Formula	Space group	Functional	Calculated bandgap energy [eV]
SiC₃N₄	Pm, monoclinic	DFT (PBEsol)	1.30